Computed values

Calculations on copper-site palladium (Pd_Cu) (site 1 of 2) in Ag1 Cu6 In1 (P-6m2, no. 187) (1 in 18) with DFT (PBEsol) yield a DOS within ~0.4 eV of EF of 0.283 states/eV per atom.